Computed values

According to HSE, Ti<sub>3</sub>O<sub>3</sub>N<sub>2</sub> (#63) has a net magnetization of 0.00 μB/atom.